DFT results

When Al<sub>6</sub>As<sub>3</sub>PSb<sub>2</sub> (P31m, No. 157) is calculated with PET-MAD-S 1.6 (machine-learned potential), the average volume per atom is 24.6 Å^3/atom.
When B<sub>2</sub>O<sub>7</sub>SrTi<sub>2</sub> (R32, No. 155) is calculated with DFT-PBEsol (remark: doubtful: the gap is so narrow that the bands may be crossed or inverted), the calculated band-gap energy is 0.09 eV.
When the (100) surface of NiCu4 (C2/m) (10.7 Å film) is calculated with PW91, the calculated band-gap energy is 0.00 eV. Measurements on bulk Cu0.8Ni0.2 (alloy) find a band gap of 0 eV (metallic, no gap).
We ran DFT-PBEsol on Cd<sub>12</sub>S<sub>9</sub>Se<sub>2</sub>Te (P31m, No. 157) and found that its formation energy from the elements is -0.57 eV/atom.